## Tl2(BF4)F (I-42m, tetragonal)
HSE06 results
theoretical VBM–CBM gap: 2.87 eV